Simulation summary

Ta(CH₃)₃Cl₂* → Ta(CH₃)₂Cl₂* + CH₃* on Si/TaSi₂(101̄2) (Si-terminated substrate, 11.8 added Si/nm²), 1.53 nm² cell by harmonic transition-state theory on r2SCAN+rVV10//rev-vdW-DF2 (remark: the same calculation in rev-vdW-DF2 missed its lab check on clean surfaces' barriers; the surface itself rearranges; no saddle, as the path falls straight to the products; may be too fast, as any rise to the separated fragments isn't counted; further bonds break past the saddle) => log₁₀ of the forward rate constant kf (s⁻¹) at 200 °C 13.0, log₁₀ of the forward rate constant kf (s⁻¹) at 300 °C 13.1, log₁₀ of the forward rate constant kf (s⁻¹) at 400 °C 13.1, log₁₀ of the surface reaction probability per collision from the gas phase at 300 °C 0.0
hydroxylated α-Al₂O₃(0001) surface with 15.3 bridging OH groups per nm², surface O atom (bonded to H and 2 Al, and to Fe of the adsorbate; donating 2 H bonds to O; 0.1 Å above the adsorbate-free surface's top heavy atom) beside the adsorbed product of the step Fe(CO)5 → Fe(CO)4* + CO, coverage 0.73 per nm² by r2SCAN ΔSCF on r2SCAN+rVV10 geometries (remark: its lab check passed, but had no case like this; the product may have lower forms; less sure, as electrons probably drifted into a level that the hole pulls down) => O 1s binding energy (referenced to the vacuum level of the adsorbate-free surface, calibrated to one measured line) 535.89 eV, ΔBE(O 1s) vs. the substrate peak 1.65 eV, final-state contribution to the O 1s core-level shift relative to the substrate peak 0.22 eV
monoclinic HfO2 (P21/c), N on O's site next to N on O's site, on the O site with 3 Hf neighbours at a mean 2.08 Å and the O site with 3 Hf neighbours at a mean 2.08 Å, net spin 1 μB at charge +1 and 0 μB at charge 0 by r2SCAN + one-dimensional multiphonon theory with HSE06 coupling (remark: it has rearranged away from the named sites; one charge is never the lowest (negative U); the host also self-traps holes; from an extrapolated curve; depends on where the coupling is taken; such values missed their lab check badly, and real capture can be far faster) => hole capture cross section by direct multiphonon emission at 300 K for the defect in charge state 0 3.3e-16 cm²
CH₃CH₂OH* dissociation to CH₃CH₂O* + H* on CO/Ru(0001) with 9.8 CO species/nm², 1.02 nm² cell by r2SCAN+rVV10//rev-vdW-DF2 (remark: the same calculation in rev-vdW-DF2 missed its lab check on clean surfaces' barriers; the barrier may be too high, as the path starts above the reactants' lowest state; any barrier to entering the layer is left out) => transition-state energy referenced to the vapor-phase reactant -0.13 eV
gaseous MgCp(OSiMe3), name: (cyclopentadienyl)(trimethylsiloxo)magnesium by binary-encounter-Bethe (BEB) theory on G0W0 levels//ωB97X-D3(BJ) (remark: not checked against measurements) => total electron-impact ionization cross section at 10 eV 0.341 Å², total electron-impact ionization cross section at 12 eV 1.61 Å², total electron-impact ionization cross section at 15 eV 4.82 Å², total electron-impact ionization cross section at 20 eV 11.5 Å², total electron-impact ionization cross section at 30 eV 20.9 Å², total electron-impact ionization cross section at 50 eV 28.1 Å²
ruthenium aluminide (Pm3̄m), F-O complex (off-center substitutional F at the Ru site, interstitial O), CsCl type structure, 108-site supercell, 2.50 Å apart, sharing no host neighbours, F beside 2 Al and 1 Ru, O beside 2 Al and 1 Ru by RPBE on rescaled r2SCAN geometries (remark: not checked against measurements; may include binding to the vacancy beside F) => binding energy Eb (positive values indicate an attractive interaction) 1.192 eV
TS1 for aqueous H₂O₂ oxidation of the Si-Si bond in the silicon cluster SiH₂(SiH₃)-SiH₃, 6 further explicit waters, etchant at 1 mol/L, multistep oxidation; at this point: Si-O forms by B3LYP-D4/C-PCM => Si-Si bond distance (bond to the leaving group) 2.352 angstrom, imag. freq. (abs. value) 53 cm^-1
surface reaction SiH₂Cl₂* → SiH₂Cl* + Cl* on the silicon-terminated (111) face of C54-phase TiSi₂ at an initial CH₃CH(CH₃)O coverage of 4.4 per nm², 1.36 nm² cell by harmonic transition-state theory on RPBE//rev-vdW-DF2 (remark: the surface itself rearranges; the layer rearranges into a lower form than its reference; an adsorbed state may be short-lived; the layer has a lower arrangement that the search missed; counts from the reactant's rearranged layer; the top may be too high, as its layer is in a higher form than the reactant's; the search may have missed a lower arrangement of the layer; getting through the layer probably has a higher barrier; the reactant is unbound in this method, so this means little) => log₁₀ of the forward rate constant kf (s⁻¹) at 200 °C -13.7, log₁₀ of the forward rate constant kf (s⁻¹) at 300 °C -9.6, log₁₀ of the forward rate constant kf (s⁻¹) at 400 °C -6.6
Si(111) with one H on each top Si atom, etch step Cl2(g) → Cl (on a further Si) + Cl (on a further Si), with the surface's Si-Si and Si-Si parted, and Si-H formed (the first reaction of Cl2 near the Si-Si back bond of (*Si)SiCl3; once the site has reacted with 2 HCl), 1.15 nm² cell by rev-vdW-DF2//r2SCAN+rVV10 (remark: r2SCAN+rVV10 missed its lab check on barriers; another bond may react more easily) => Ea from the adsorbed state 0.60 eV, ETS relative to the separated reactants 0.35 eV, reverse barrier 1.16 eV, effective activation energy Ea,eff (largest uphill climb from any state to a later one) 0.60 eV
amorphous phase of In-Ga-Zn-O with 2:1:2 cation stoichiometry, Ga atom (bonded to 4 O; 2.40 Å from the defect) at interstitial H (charge +1; as a hydroxyl; nearest metals Ga at 2.4 Å, Zn at 2.4 Å, Ga at 2.9 Å, Zn at 3.0 Å and In at 3.3 Å) by HSE06 on r2SCAN geometries (remark: such values missed their lab check; a learned potential made the glass) => ⁷¹Ga C_Q -12.0 MHz
subsurface F_i in NiAl(100) (Al termination), 1.5 F atoms/nm², most stable site up to 2.15 Å deep by BEEF-vdW on rescaled rev-vdW-DF2 geometries (remark: the same calculation in rev-vdW-DF2 missed its lab check on pure metals; the clean slab may be magnetic) => F absorption energy relative to gas-phase HF − ½ H₂ (negative = exothermic) 1.83 eV
SiH3Cl adsorbed on Si-terminated NbSi2(10-12) precovered with 16.9 Nb per nm², 1.53 nm² cell by rev-vdW-DF2 (remark: an adsorbed state may be short-lived; it may split as it lands; the layer has a lower arrangement that the search missed; the layer is metastable) => total net Bader charge summed over the adsorbate atoms -1.03 e, adsorption-induced work function change 0.41 eV, highest harmonic vibrational frequency of the adsorbate 1434 cm^-1
reaction Al(CH3)2Cl* → Al(CH3)Cl* + CH3* on Al-terminated θ-CuAl2(001) precovered with 2.2 Me-amd per nm², 1.83 nm² cell, Me-amd: N,N'-dimethylacetamidinate by rev-vdW-DF2 (remark: the layer has a lower arrangement that the search missed; the barrier may be too high, as the path starts above the reactants' lowest state; counts from the reactant's rearranged layer; the top may be too high, as its layer is in a higher form than the reactant's) => breaking Al-C bond distance at the TS 2.66 angstrom, transition-state imaginary-mode wavenumber with immobile slab atoms, sign dropped 95 cm^-1, Q_ads^TS (Bader, net) -0.67 e, change in forward activation energy on including zero-point energy -0.02 eV
α-cristobalite SiO2(101) with 4.9 single silanols per nm², band of the bend of CH bonded to two C and Ir (mixed with the twist of CH2 bonded to two C; the 3rd highest in wavenumber of 8 such; one mode per cell) at the reacting site after the step O-H* + Ir(EtCp)(cod) → O-Ir(cod)* + EtCpH (cod = 1,5-cyclooctadiene), 1.6 nm² cell by PBEsol (remark: not checked against measurements; another conformer than in r2SCAN+rVV10; the product may have lower forms) => absolute IR intensity A per cell (E-field perpendicular to the surface) 0.8 km/mol
breaking of the silicon-silicon bond in Si(SiH₃)F₂-SiH₃ (a molecular model of silicon) by the OH⁻ ion in water, 6 further explicit waters, etchant at 1 mol/L, associative path by ωB97M-V/SMD//B3LYP-D4 (remark: this method missed its lab check; the vibrations don't confirm a saddle) => free energy of activation ΔG_act (25 °C, max. rise from reactants or any prior minimum) 41.1 kJ mol⁻¹, common logarithm of the transition-state theory (TST) rate per bond per second in 1 molar etchant at 25 °C 5.6
amorphous phase of InGaZnO₄ (3 K/ps quench), O atom (bonded to 2 In and 2 Ga; 3.56 Å from the defect) at an O vacancy (charge +2; the missing O was bonded to 1 In, 1 Ga and 1 Zn; nearest metals In at 2.1 Å, Ga at 2.4 Å, Zn at 2.7 Å, Ga at 3.6 Å and Ga at 3.7 Å) by HSE06 on r2SCAN geometries (remark: such values missed their lab check; a learned potential made the glass; includes a lasting rearrangement of the glass) => ¹⁷O C_Q -2.99 MHz